Calculated properties

1. PdSi deposited on GaN(10-10): r2SCAN interface energy 1.21 J/m²
2. Be on ZnTe(110): r2SCAN interface energy 1.81 J/m²
3. CaSi deposited on diamond(001): r2SCAN interface energy 3.94 J/m²
4. Ni deposited on GaAs(110): r2SCAN interface energy 0.87 J/m²
5. Cu2Sb deposited on AlGaN2(10-10): r2SCAN interface energy 1.70 J/m²
6. YSi deposited on AlAs(001): r2SCAN interface energy -0.46 J/m²
7. ZrGa2 deposited on ZnO(000-1): r2SCAN interface energy -2.06 J/m²
8. Y3Si5 deposited on Si(110), with segregated In: r2SCAN interface energy 1.05 J/m²
9. Pt2Ge deposited on AlGaN2(0001): r2SCAN interface energy 0.98 J/m²
10. NbB on Ga2AsSb(001): r2SCAN interface energy 1.77 J/m²
11. Ta5B6 deposited on 3C-SiC(110): r2SCAN interface energy 3.19 J/m²
12. MoP on β-Ga2O3(-201): r2SCAN interface energy 1.59 J/m²
13. NiSb2 on 4H-SiC(0001): r2SCAN interface energy 1.77 J/m²
14. Ni2Si deposited on Si(001), with segregated Bi: r2SCAN interface energy 1.28 J/m²
15. VRh3 deposited on diamond(001): r2SCAN interface energy 3.96 J/m²
16. Au on SiGe(110): r2SCAN interface energy 0.56 J/m²